{"compound": "Mg,Nb-codoped polar orthorhombic ZrO₂ (Pca2₁) with 6.25% Mg and 12.5% Nb on the cation sites", "system": "cell and ions relaxed to zero stress, single Zr₂₆Nb₄Mg₂O₆₄ SQS cell", "method": "DFT-LDA", "remark": "not checked against measurements", "mean optical permittivity": 5.62}
{"compound": "polar orthorhombic (Pca21) Hf₀.₅Zr₀.₅O₂ with C on 1.56% of the anion sites and compensating vacancies on 1.56% of the O sites", "system": "cell and ions relaxed to zero stress, single Hf₁₆Zr₁₆CO₆₂ SQS cell", "method": "r²SCAN", "remark": "not checked against measurements", "mean optical permittivity": 5.01}
{"compound": "tetragonal (P42/nmc) Hf0.25Zr0.75O2 with Mg on 3.12% of the cation sites and compensating vacancies on 1.56% of the O sites", "system": "stress-free, one quasi-random Zr24Hf7MgO63 cell", "method": "r²SCAN", "remark": "not checked against measurements", "mean optical permittivity": 4.93}